According to B2GP-PLYP-D3(BJ)//ωB97X-D3(BJ), the process C3F3(g) + e⁻ → CFCCF(g) + F⁺(g) + 2e⁻ (parent molecule: trifluoropropargyl radical) (remark: not checked against measurements; a ground state's spin is unsure) has a thermochemical threshold Eth(0 K) of 21.93 eV. According to HSE06, a substitutional nitrogen impurity (N_O) in amorphous In-Ga-Zn-O of composition In:Ga:Zn = 5:1:6 (at an O site originally bonded to Zn at 2.02 Å, In at 2.14 Å, Zn at 2.24 Å, In at 2.36 Å, Fermi level at the conduction band minimum, against ½N2 and ½O2) (remark: a learned potential made the glass; not checked against measurements, and a related check on crystals missed; a single hole may be bound too weakly; one site in one model) has a formation energy at charge 0 of 4.67 eV. According to one-shot HSE06 on r²SCAN+rVV10 orbitals and geometries, a free-standing (101) film of 2 cation layers cut from tetragonal (P42/nmc) HfO2 (indexed on a 3.6 × 3.6 × 5.2 Å cell, with 4 × (O replaced by 2 F) on each face per 45 Å² cell) (remark: not checked against measurements; the film left that phase as it relaxed, and what it became depends on the search; the phase may yet survive in DFT; the k-mesh can miss a band edge) has an ionisation energy (mean of both faces) of 11.00 eV, an electron affinity averaged over both surfaces of 3.52 eV and a calculated bandgap (counting any surface states) of 7.5 eV. According to HSE06, interstitial Ti (Ti_i) in 4H-SiC in P63mc, #186 (4H polytype, charge 0, spin 1, about Cs symmetry, nucleus: Si with 4 C at 1.86 to 1.98 Å and 1 Ti at 2.45 Å, 2.45 Å from the atom with the most spin, mean of 2 alike) (remark: the ground state is unsure) has a N↑ − N↓ in the atom's Voronoi cell of 0.071 electrons, a s-projected spin magnetization within the atom's PAW sphere of -0.003 electrons, a p-orbital spin population in the atom's PAW sphere of 0.001 electrons and a Nd↑ − Nd↓ in the atom's PAW sphere of 0.020 electrons. According to rev-vdW-DF2, the surface reaction CH3CH_ads → CH3C_ads + H_ads on NiSi(111), Ni/Si termination (remark: this method missed its lab check) has an activation barrier relative to the adsorbed reactant of 1.15 eV. At the RPBE on r²SCAN geometries level, Pt-site Sb at the (111) ISF in Pt in Fm-3m, #225 (remark: not checked against measurements) shows a segregation energy at the site closest to the fault plane (negative = bound) of -0.188 eV. At the HSE06 on r²SCAN geometries level, a Zn atom (bonded to 3 O at 1.86 to 1.96 Å) in reduced-density amorphous InGaZnO4 (ρ = 4.75 g cm⁻³) (defect-free, quenched sample 4) (remark: such values missed their lab check; a learned potential made the glass) shows an electric quadrupole interaction constant C_Q(⁶⁷Zn) of 50.4 MHz. At the r²SCAN on r²SCAN+rVV10 geometries level, a surface O atom (bonded to 2 Al; 2.3 Å below the adsorbate-free surface's top heavy atom) beside reacted InMe3 (split into C2H6In (on F) and CH3 (on Al)) on amorphous Al2O3 with 7.2 F per nm² (coverage 0.90 per nm²) (remark: one small patch, and a learned potential made the glass; the surface is metastable, as it has a lower form; other products may be lower) shows an initial-state Bader charge of O (no core hole) of -1.62 e and a Bader charge on core-ionised O, counting the hole's positive charge of -0.89 e. According to r²SCAN with semicore states, an O atom (bonded to 1 In, 2 Ga and 1 Zn at 1.89 to 2.39 Å) in a-In–Ga–Zn–O with cation ratio In:Ga:Zn = 1:3:2 (defect-free, quenched sample 4) (remark: such values missed their lab check; a learned potential made the glass) has a ¹⁷O C_Q of -1.84 MHz. At the CCSD(T)//ωB97X-D3(BJ) level, the F-loss channel forming AsCl2⁻ in DEA to gaseous AsFCl2 (remark: not checked against measurements; a ground state's spin is unsure) shows a thermochemical threshold Eth(0 K) of 2.77 eV. According to transition-state theory on HSE06-D3(BJ)//r²SCAN+rVV10, the reaction In (second layer) + Ge (top layer) → In (top layer) + Ge (second layer) (direct exchange between the top two layers; the two bonded atoms swap places directly, with no adatom or vacancy to help) on clean Ge-terminated Si(001)-(2×1) (2.36 nm² cell) (remark: not checked against measurements) has a log10(k/s⁻¹) at 400 °C of 6.8, a log10(k/s⁻¹) at 600 °C of 8.2, a log10(k/s⁻¹) at 800 °C of 9.1 and a log10(k/s⁻¹) at 1000 °C of 9.7. According to HSE06 ΔSCF on r²SCAN+rVV10 geometries, a C atom (in C2H5O; bonded to 2 H, O and C) of reacted MeCHO (turned into C2H5O (with H from the slab, on Si)) on Si0.5Ge0.5(100)-(2×1), with one H on each dimer atom (coverage 0.82 per nm²) (remark: one random arrangement of the alloy; other products may be lower) has a C 1s core-electron binding energy (CEBE) from the adsorbate-free substrate's vacuum level on a scale anchored to one measured line of 290.88 eV.